Calculated properties

[r2SCAN] monoclinic TaAlCd₂O₆ in P2₁/c, neutral missing O atom, O-rich limit: ΔE_f = 5.22 eV
[r2SCAN] monoclinic NbCoO₄ in C2/m, neutral missing O atom, O-rich limit: ΔE_f = 3.92 eV
[r2SCAN] tetragonal VCu₂O₄ in I4₁/amd, neutral missing O atom, O-rich limit: ΔE_f = 3.64 eV
[r2SCAN] CuSi2P3 in Imm2, neutral Cu vacancy, Cu-rich: ΔE_f = 1.05 eV